Q: What does HSE03 give for the (100) face of Li<sub>2</sub>BaAs<sub>2</sub> in No. 139 (13.5 Å film)?
A: The VBM depth below vacuum is 2.92 eV.